We ran r²SCAN+U on Pt₂NiF₈ (C2/m) and found that its Ni spin moment magnitude (with SOC) is 1.73 μB and its Pt spin moment magnitude (with SOC) is 0.38 μB. When Pt₃RhFe₂ (Cmmm) is calculated with DFT-r2SCAN, the Fe spin moment magnitude (with SOC) is 3.41 μB, the Rh spin moment magnitude (with SOC) is 0.78 μB, the Pt spin moment magnitude (with SOC) is 0.41 μB and the net spin moment μS from a spin-orbit calculation is 8.53 μB per formula unit. We ran DFT-r2SCAN on MoNi4Pt3 (Immm) and found that its Mo spin moment magnitude (with SOC) is 0.15 μB and its net spin moment μS from a spin-orbit calculation is 3.00 μB per formula unit. When CrWF6 (R-3) is calculated with r²SCAN+U, the Cr spin moment magnitude (with SOC) is 2.36 μB and the W spin moment magnitude (with SOC) is 1.49 μB. When OsLi₂CsCl₈ (P1̄) is calculated with r²SCAN+rVV10, the Os spin moment magnitude (with SOC) is 1.51 μB. When Ir₂RhCr₃ (Imma) is calculated with DFT-r2SCAN, the Cr spin moment magnitude (with SOC) is 2.72 μB. We ran r²SCAN+U on TlScPuBr6 (P-31c) and found that its Sc spin moment magnitude (with SOC) is 0.23 μB, its Pu spin moment magnitude (with SOC) is 5.20 μB and its net spin moment μS from a spin-orbit calculation is 5.86 μB per formula unit. When Sn₂FeLa₈ (C2/m) is calculated with DFT-r2SCAN, the Fe spin moment magnitude (with SOC) is 1.56 μB and the net spin moment μS from a spin-orbit calculation is 1.58 μB per formula unit. We ran r²SCAN+rVV10 on Tl3UPu3Te8 (R-3m) and found that its U spin moment magnitude (with SOC) is 2.11 μB and its Pu spin moment magnitude (with SOC) is 4.78 μB. We ran r²SCAN+U on UGaCsBr₆ (P3̄1c) and found that its U spin moment magnitude (with SOC) is 1.86 μB and its net spin moment μS from a spin-orbit calculation is 1.90 μB per formula unit. When Pt₆FeSc (P4/mmm) is calculated with DFT-r2SCAN, the Fe spin moment magnitude (with SOC) is 3.62 μB and the net spin moment μS from a spin-orbit calculation is 5.05 μB per formula unit. When Ir₄Fe₃W (C2/m) is calculated with DFT-r2SCAN, the W spin moment magnitude (with SOC) is 0.25 μB, the Fe spin moment magnitude (with SOC) is 3.09 μB and the net spin moment μS from a spin-orbit calculation is 3.06 μB per formula unit.